Simulation summary

Q: What does r2SCAN give for CuNb3 (space group Cmmm) (on the lattice of Nb3Pd)?
A: The electron-phonon resistivity at 300 K is 25.2 μΩ·cm.

Task: estimate the PBEsol result for AgSr2P (space group R-3m).
Answer: modulus of rigidity (Hill average) 16.24 GPa, polycrystalline Young's modulus (Hill) 41.07 GPa, elastic modulus C11 58.59 GPa, elastic modulus C12 18.11 GPa and elastic modulus C13 20.98 GPa